First-principles data

FeCo$_{4}$ (space group R$\bar{3}$m), (0001) slab, 8.0 Å slab
functional: PBEsol+DMFT
calculated band gap: 0.0 eV

Fe$_{4}$IrCoSi$_{2}$ (space group P$\bar{4}$m2), neutral cobalt-on-iridium antisite defect, supercell of 32 atoms
functional: DFT (r2SCAN)
density of states within about 0.4 eV of the Fermi level: 0.486 states/eV per atom
spin polarisation near the Fermi level: -10.74 %
net spin moment of the cell: 42.37 μB
largest spin moment on one atom: 2.923 μB

Ag$_{5}$Cu (space group Amm2)
functional: DFT (LDA)
density of states within about 0.4 eV of the Fermi level: 0.289 states/eV per atom

B$_{3}$N$_{2}$As (space group R32)
functional: DFT (LDA)
shear modulus (Hill average): 37.52 GPa
Young's modulus (Hill average): 91.94 GPa
elastic constant C11: 334.4 GPa
elastic constant C12: 47.28 GPa

HfAu5 (space group Cmmm), (010) surface, 18.1 Å film
functional: DFT (r2SCAN)
surface energy: 1.0 J/m²

Sc$_{4}$PAsBi$_{2}$ (space group P2/m), neutral bismuth vacancy (site 2 of 2), supercell of 32 atoms
functional: hybrid DFT (HSE06)
density of states within about 0.4 eV of the Fermi level: 0.283 states/eV per atom

Ca$_{3}$Pd (space group Pnma), (100) slab, 7.7 Å slab
functional: hybrid DFT (HSE06)
remark: doubtful: it includes the strain energy of another functional's geometry
surface energy: 0.6 J/m²

PtPd$_{5}$GeSi$_{2}$ (space group Amm2), (010) slab, 11.2 Å slab
functional: hybrid DFT (HSE06)
remark: doubtful: it includes the strain energy of another functional's geometry
surface energy: 1.5 J/m²